Pd₅Hf₃ (space group P4/mmm, no. 123), Ni(Pd) center (site 2 of 3), 1 in 20 by r2SCAN => energy of substitution 0.7 eV
AlNa₃As₂ (space group Ibam, no. 72), Se(As) center, 1 in 16 by PBEsol => energy of substitution -0.4 eV
InZnHf₄C₂ (space group P6̄m2, no. 187), Cd(In) center, 1 in 4 by rev-vdW-DF2 (remark: doubtful: it includes the strain energy of another functional's geometry) => energy of substitution 0.7 eV
CaRhGe3 (space group I4mm), Zr substituting for Ca, 1 in 5 by PET-OMAD-S (machine-learned potential) => energy of substitution 1.0 eV
BiTl₂AsTe₄ (space group P2/m, no. 10), Si(As) center, 1 in 4 by LDA => energy of substitution 0.5 eV
L10 CoPt (space group P4/mmm), Lu substituting for Pt, 1 in 16 by BLYP (remark: doubtful: it includes the strain energy of another functional's geometry) => energy of substitution -0.9 eV
PdKCsH₄ (space group I4̄m2, no. 119), Ba(Cs) center, 1 in 4 by PBEsol => energy of substitution -0.8 eV
Sc3InN4 (space group Pmmn), Sn substituting for Sc (site 2 of 3), 1 in 12 by HSE06 => energy of substitution 5.6 eV
SnZnCu₂S₄ (space group I4̄, no. 82), Ag(Sn) center, 1 in 4 by r2SCAN+D3(BJ)-ATM => energy of substitution 1.9 eV
AuPd₄La₂Sb₃ (space group C222, no. 21), Cu(Pd) center (site 2 of 3), 1 in 12 by TM (remark: doubtful: it includes the strain energy of another functional's geometry) => energy of substitution 0.8 eV
CaSO₄ (space group I4₁/a, no. 88), Ag(Ca) center, 1 in 8 by r2SCAN+D3(BJ) => energy of substitution 8.8 eV
HfSb (space group P2₁3, no. 198), Ti(Hf) center, 1 in 16 by HSE06 (remark: doubtful: it includes the strain energy of another functional's geometry) => energy of substitution 0.3 eV
Al₃Au₂Y₃ (space group P31m, no. 157), Pd(Au) center, 1 in 6 by MACE-MPA-0 (machine-learned potential) (remark: doubtful: it relaxed to a cell whose proportions differ from the given one's by over 8%) => energy of substitution -0.1 eV
ZnAg₂I₄ (space group Pmn2₁, no. 31), Ga(Zn) center, 1 in 4 by r2SCAN+D4 => energy of substitution 1.3 eV
CuZn8 (space group I4/mmm), Mg substituting for Zn (next to 2 Cu and 10 Zn), 1 in 24 by SevenNet-l3i5 (machine-learned potential) => energy of substitution -0.2 eV
1T-TiSe2 (space group P-3m1), Sc substituting for Ti, 1 in 9 by r2SCAN+rVV10 => energy of substitution -0.6 eV
IrAsTe (space group P2₁3, no. 198), O(As) center, 1 in 8 by optB88-vdW (remark: doubtful: it includes the strain energy of another functional's geometry) => energy of substitution 1.1 eV
SnHfMn₂O₆ (space group R3, no. 146), In(Mn) center (6-fold site), 1 in 8 by SOGGA (remark: doubtful: it includes the strain energy of another functional's geometry) => energy of substitution 1.2 eV
InScTe₃ (space group Cc, no. 9), Mn(Sc) center, 1 in 6 by r2SCAN (remark: doubtful: it includes the strain energy of another functional's geometry) => energy of substitution 2.9 eV
Pb₈SSe₃Te₄ (space group R3̄m, no. 166), Sb(Se) center, 1 in 6 by PBEsol (remark: doubtful) => energy of substitution 1.7 eV
Ti₂C (space group Fd3̄m, no. 227), La(Ti) center, 1 in 32 by LDA (remark: doubtful: it includes the strain energy of another functional's geometry) => energy of substitution 3.0 eV
K2ScTlCl6 (space group R3), Rb on the K site (site 1 of 2), 1 in 8 by r2SCAN => energy of substitution -0.1 eV
PdNa₂O₃ (space group C2/m, no. 12), Ca(Na) center (site 2 of 3), 1 in 12 by HSE06 (remark: doubtful: it includes the strain energy of another functional's geometry) => energy of substitution -2.2 eV
W₃V₂C₂N₃ (space group P3m1, no. 156), O(N) center (next to 6 W), 1 in 12 by PBEsol => energy of substitution 0.4 eV
GaIn₅As₂Sb₄ (space group Pm, no. 6), Ge(Sb) center (site 4 of 4), 1 in 8 by HSE06 => energy of substitution 0.5 eV
Zr₃HfS₆ (space group C2/m, no. 12), Te(S) center (site 2 of 2), 1 in 18 by r2SCAN+SOC (remark: doubtful: it includes the strain energy of another functional's geometry) => energy of substitution 1.8 eV
4H-SiC (space group P6₃mc, no. 186), Zn(Si) center (site 2 of 2), 1 in 16 by HSE06 (remark: doubtful: it includes the strain energy of another functional's geometry) => energy of substitution 5.1 eV
AlTa₃C₂ (space group P6₃/mmc, no. 194), Sc(Ta) center (3-fold site), 1 in 24 by r2SCAN+SOC (remark: doubtful: it includes the strain energy of another functional's geometry) => energy of substitution -0.2 eV
Al₃Pd₂PtZr₃ (space group P31m, no. 157), Ni(Pd) center, 1 in 6 by PBEsol => energy of substitution 0.4 eV
FeTiBa₂O₆ (space group Fm3̄m, no. 225), vanadium at the Ti position, 1 in 4 by r2SCAN => energy of substitution 1.0 eV
L21 AlCu₂Ti, Pt(Cu) center, 1 in 16 by HSE06 (remark: doubtful: it includes the strain energy of another functional's geometry) => energy of substitution -2.1 eV
Sn₃In₇ (space group P6₃mc, no. 186), Mg(In) center (6-fold site), 1 in 28 by r2SCAN => energy of substitution -0.4 eV